Computed values

We ran MACE-MPA-0 (machine-learned potential) on tetragonal Mo1 Ru1 Ti2 (space group No. 123) and found that its elastic stiffness c44 is 38.38 GPa, its VRH Poisson's ratio is 0.350, its longitudinal sound speed in the polycrystalline material is 5.545 km/s, its speed of sound (shear waves, polycrystal) is 2.666 km/s and its θ_D from elastic constants is 359.9 K.
We ran PET-OMat-S (machine-learned potential) on trigonal Hf1 Mo4 N6 Zr1 (space group No. 156) and found that its elastic stiffness c44 is 223.6 GPa.
When rhombohedral Al2 Bi1 O6 Ru1 (space group No. 146) is calculated with PET-OMat-S (machine-learned potential), the elastic stiffness c44 is 66.25 GPa.
When tetragonal In4 La3 Li1 (space group No. 107) is calculated with SevenNet-0 (machine-learned potential), the elastic stiffness c44 is 8.41 GPa.
When hexagonal Ge1 Mn1 Pt1 (space group No. 194) is calculated with PET-OMat-S (machine-learned potential), the elastic stiffness c44 is 23.69 GPa, the VRH Poisson's ratio is 0.370, the longitudinal sound speed in the polycrystalline material is 3.584 km/s, the speed of sound (shear waves, polycrystal) is 1.626 km/s and the θ_D from elastic constants is 219.4 K.
When rhombohedral Al1 N5 Sc4 (space group No. 166) is calculated with DFT (PBEsol), the elastic stiffness c44 is 151.7 GPa, the VRH Poisson's ratio is 0.209, the longitudinal sound speed in the polycrystalline material is 9.968 km/s, the speed of sound (shear waves, polycrystal) is 6.046 km/s and the θ_D from elastic constants is 906.2 K.
We ran PET-OMat-S (machine-learned potential) on HfVN2 (space group P4/mmm) (remark: not the ground state) and found that its elastic stiffness c44 is 93.47 GPa, its VRH Poisson's ratio is 0.265, its longitudinal sound speed in the polycrystalline material is 6.404 km/s, its speed of sound (shear waves, polycrystal) is 3.620 km/s and its θ_D from elastic constants is 547.0 K.
When trigonal Se3 Te1 Zn4 (space group No. 156) is calculated with SevenNet-0+D3(BJ) (machine-learned potential), the elastic stiffness c44 is 16.25 GPa.
We ran PET-OMat-S (machine-learned potential) on Ga2Al2N3Sb (space group P3m1) and found that its elastic stiffness c44 is 17.83 GPa.
We ran PET-MAD-S 1.6 (machine-learned potential) on tetragonal Hg1 S5 Zn4 (space group No. 119) and found that its elastic stiffness c44 is 36.97 GPa, its VRH Poisson's ratio is 0.326, its longitudinal sound speed in the polycrystalline material is 4.659 km/s, its speed of sound (shear waves, polycrystal) is 2.370 km/s and its θ_D from elastic constants is 287.7 K.
We ran PET-OMat-S (machine-learned potential) on rhombohedral Co1 Fe1 Ni2 (space group No. 166) and found that its elastic stiffness c44 is 76.79 GPa, its VRH Poisson's ratio is 0.285, its longitudinal sound speed in the polycrystalline material is 5.717 km/s, its speed of sound (shear waves, polycrystal) is 3.136 km/s and its θ_D from elastic constants is 468.1 K.
We ran PET-OMat-S (machine-learned potential) on NbW2CN2 (space group P3m1) and found that its elastic stiffness c44 is 163.8 GPa, its VRH Poisson's ratio is 0.258, its longitudinal sound speed in the polycrystalline material is 6.830 km/s, its speed of sound (shear waves, polycrystal) is 3.904 km/s and its θ_D from elastic constants is 585.4 K.
We ran PET-MAD-S 1.6 (machine-learned potential) on rhombohedral Au3 In4 P7 (space group No. 160) and found that its elastic stiffness c44 is 13.00 GPa, its VRH Poisson's ratio is 0.386, its longitudinal sound speed in the polycrystalline material is 4.030 km/s, its speed of sound (shear waves, polycrystal) is 1.740 km/s and its θ_D from elastic constants is 204.3 K.
When gold is calculated with WC, the elastic stiffness c44 is 35.06 GPa, the VRH Poisson's ratio is 0.435, the longitudinal sound speed in the polycrystalline material is 3.283 km/s, the speed of sound (shear waves, polycrystal) is 1.112 km/s and the θ_D from elastic constants is 146.1 K. In experiments on Au (Fm-3m), the C44 is 42 GPa (fcc, 298 K), the Poisson's ratio is 0.42 (hard drawn), the longitudinal speed of sound is 3.2 km/s, the transverse speed of sound is 1200 m/s (293 K, hard-drawn) and the Debye temperature is 165 K (fcc, 0 K, calorimetric).
We ran PET-OMat-S (machine-learned potential) on TiSiC2 (space group P63mc) and found that its elastic stiffness c44 is 42.09 GPa, its VRH Poisson's ratio is 0.310, its longitudinal sound speed in the polycrystalline material is 8.861 km/s, its speed of sound (shear waves, polycrystal) is 4.646 km/s and its θ_D from elastic constants is 677.1 K.
We ran DFT-LDA on rhombohedral Al1 As2 Ga1 (space group No. 160) (in the GaAlP2 lattice) and found that its elastic stiffness c44 is 31.03 GPa.
When rhombohedral Cu2 Ga2 Pt1 (space group No. 160) is calculated with PET-OMat-S (machine-learned potential), the elastic stiffness c44 is 28.18 GPa, the VRH Poisson's ratio is 0.400, the longitudinal sound speed in the polycrystalline material is 3.753 km/s, the speed of sound (shear waves, polycrystal) is 1.534 km/s and the θ_D from elastic constants is 212.4 K.
When rhombohedral Bi1 Ga1 S3 (space group No. 161) (at p = 0.5 GPa) is calculated with DFT (PBEsol), the elastic stiffness c44 is 6.05 GPa.
When trigonal magnesium germanium nitride (space group No. 156) is calculated with PBE+D3(BJ) (remark: doubtful), the elastic stiffness c44 is 50.48 GPa, the VRH Poisson's ratio is 0.276, the longitudinal sound speed in the polycrystalline material is 7.032 km/s, the speed of sound (shear waves, polycrystal) is 3.910 km/s and the θ_D from elastic constants is 562.1 K.
When trigonal As3 Ga2 In1 (space group No. 156) is calculated with PET-OMat-S (machine-learned potential), the elastic stiffness c44 is 28.21 GPa, the VRH Poisson's ratio is 0.257, the empirically estimated Vickers hardness is 4.726 GPa, the longitudinal sound speed in the polycrystalline material is 4.316 km/s, the speed of sound (shear waves, polycrystal) is 2.467 km/s and the θ_D from elastic constants is 276.2 K.
We ran PET-OMAD-S (machine-learned potential) on WSe3 (space group P6/mmm) and found that its elastic stiffness c44 is 9.94 GPa.
We ran PET-OMat-S (machine-learned potential) on MnFePdNi5 (space group P4/mmm) and found that its elastic stiffness c44 is 122.8 GPa, its VRH Poisson's ratio is 0.240, its longitudinal sound speed in the polycrystalline material is 5.238 km/s, its speed of sound (shear waves, polycrystal) is 3.065 km/s and its θ_D from elastic constants is 445.0 K.
We ran SevenNet-0+D3(BJ) (machine-learned potential) on ScIn3O6 (space group P-3m1) and found that its elastic stiffness c44 is 53.64 GPa, its VRH Poisson's ratio is 0.361, its longitudinal sound speed in the polycrystalline material is 6.038 km/s, its speed of sound (shear waves, polycrystal) is 2.814 km/s and its θ_D from elastic constants is 396.9 K.
We ran PET-OMat-S (machine-learned potential) on rhombohedral Fe3 O6 Sb1 (space group No. 146) and found that its elastic stiffness c44 is 34.47 GPa, its VRH Poisson's ratio is 0.351, its longitudinal sound speed in the polycrystalline material is 6.140 km/s, its speed of sound (shear waves, polycrystal) is 2.945 km/s and its θ_D from elastic constants is 436.9 K.